DFT results

AM05 run on NiLuP [F4̄3m], neutral Lu vacancy (V_Lu), 24 atoms per supercell (remark: doubtful: the moment doesn't fit the electron count, so bands are partly filled on this k-mesh) finished: theoretical energy separation between the highest filled and lowest empty states = 0.000 eV
r2SCAN run on Ga₄P₃N [Cm], C replacing P (C_P) (site 2 of 3), doped with 16.7% carbon finished: theoretical energy separation between the highest filled and lowest empty states = 0.000 eV
PBE run on MoTiLi₂O₆ [R3], Zn replacing Li (Zn_Li) (6-fold site), doped with 25% zinc finished: theoretical energy separation between the highest filled and lowest empty states = 0.000 eV
LDA run on Mo₂S₃Se [P3m1], neutral S self-interstitial (Sᵢ), 24 atoms per supercell finished: theoretical energy separation between the highest filled and lowest empty states = 0.032 eV
PBE run on Al₂Ga₂PSb₃ [Pm], Sn replacing Sb (Sn_Sb) (site 3 of 3), doped with 8.33% tin finished: theoretical energy separation between the highest filled and lowest empty states = 0.000 eV
PBE run on TeSe [C2], I substituting for Te (site 2 of 2), 1 in 18 finished: theoretical energy separation between the highest filled and lowest empty states = 0.000 eV
SCAN run on BaCa2NSb [P4/mmm] finished: theoretical energy separation between the highest filled and lowest empty states = 0.000 eV
PBEsol run on Si3Ge2Sn [P3m1], As substituting for Ge (site 1 of 2), 12.5% As finished: theoretical energy separation between the highest filled and lowest empty states = 0.000 eV
HSEsol run on PdScSb [Imm2], neutral Pd vacancy (V_Pd), +0.75% biaxial epitaxial strain on (110) (ordered-phase indexing), 24-atom simulation cell finished: theoretical energy separation between the highest filled and lowest empty states = 0.069 eV
r2SCAN run on In₂B₂AsP₃ [Pm], Zn replacing In (Zn_In) (next to 1 As and 3 P), substitution level 1/8 finished: theoretical energy separation between the highest filled and lowest empty states = 0.000 eV
PBE run on Nb₅TaN₆ [Pmm2], neutral N vacancy (V_N) (site 3 of 4), 24 atoms per supercell finished: theoretical energy separation between the highest filled and lowest empty states = 0.000 eV
PBEsol run on SnSi₅Ge₆ [P3m1], neutral Ge vacancy (V_Ge) (site 5 of 6), 36 atoms per supercell finished: theoretical energy separation between the highest filled and lowest empty states = 0.000 eV
r2SCAN+D3(BJ) run on SnSSe [P3m1], Bi replacing Se (Bi_Se) (site 2 of 3), substitution level 1/12 finished: theoretical energy separation between the highest filled and lowest empty states = 0.000 eV
PBE0 run on Sc₄O₃S₃ [R32], neutral O vacancy (V_O), 30 atoms per supercell finished: theoretical energy separation between the highest filled and lowest empty states = 1.682 eV
HSEsol run on GeSSe [P3m1] finished: theoretical energy separation between the highest filled and lowest empty states = 0.110 eV
LDA run on SiGe [Cm], neutral Si vacancy (V_Si) (next to 2 Ge and 2 Si), 36 atoms per supercell finished: theoretical energy separation between the highest filled and lowest empty states = 0.000 eV
rev-vdW-DF2 run on 2H-WTe2 [P63/mmc], In substituting for W, 1 in 8 finished: theoretical energy separation between the highest filled and lowest empty states = 0.000 eV
PBE0 run on HfZrSi2O8 [I-4m2], Fe substituting for Si (site 2 of 2), 25% Fe finished: theoretical energy separation between the highest filled and lowest empty states = 0.000 eV, total spin moment ms of the cell = 4 Bohr magnetons, max. atomic spin moment ms = 3.525 Bohr magnetons
HSE06 run on sylvanite (AgAuTe₄) finished: theoretical energy separation between the highest filled and lowest empty states = 0.125 eV
PBE+D3(BJ) run on SiC [Cmmm] finished: theoretical energy separation between the highest filled and lowest empty states = 0.000 eV
rVV10 run on ε-InSe finished: theoretical energy separation between the highest filled and lowest empty states = 0.138 eV
HSE06 run on SnTiS₃Se [P3m1], neutral S vacancy (V_S) (site 2 of 3), 24-atom simulation cell, +1.6% equibiaxial strain parallel to (0001) finished: theoretical energy separation between the highest filled and lowest empty states = 0.746 eV, total spin moment ms of the cell = 2 Bohr magnetons, max. atomic spin moment ms = 0.611 Bohr magnetons
LDA run on PtZrSi [Pnma], Ti replacing Zr (Ti_Zr), doped with 25% titanium finished: theoretical energy separation between the highest filled and lowest empty states = 0.000 eV
rVV10 run on GeBiSb₃Se₇ [P3m1] finished: theoretical energy separation between the highest filled and lowest empty states = 0.019 eV